Computed values

Crystal	Case	Method	Remark	Solution energy at the lowest site (from the free gas, negative if bound, median over 5 cells) [eV]	Solution energy at the lowest site with zero-point energy (from the free gas, negative if bound, median over 5 cells) [eV]
SiO$_{2}$ (amorphous, low density)	one H2 molecule	r2SCAN+rVV10	not checked against measurements; the glass is a bond-switching model	-0.11	-0.06